Calculations on the intermediate in the aqueous cleavage of the Sn-O bond of Sn(OH)F2-OSn(OH)3 (a cluster model of SnO2) by H3PO4 (3 further explicit waters, etchant at 1 mol/L, a path on which the metal first binds the new group; at this point: with the bond whole and a new group other than water on the metal) with ωB97M-V/SMD//B3LYP-D4 yield a Sn-O Wiberg bond order (bond to the leaving group) of 0.40, an intrinsic atomic orbital charge on the central Sn of 2.06 e and an intrinsic atomic orbital charge on the leaving O of -0.85 e.

With ωB97M-V/SMD//B3LYP-D4, we obtain for the first intermediate in the aqueous cleavage of the Sn-O bond of Sn(CH3)(OH)2-OSn(OH)2CH3 (a cluster model of a tin-oxo resist) by H2O2 (keeping its O-O bond) (3 further explicit waters, etchant at 1 mol/L, a path on which the metal first binds the new group; at this point: with the bond whole and a new group other than water on the metal) a Sn-O Wiberg bond order (bond to the leaving group) of 0.36 and an intrinsic atomic orbital charge on the leaving O of -0.86 e.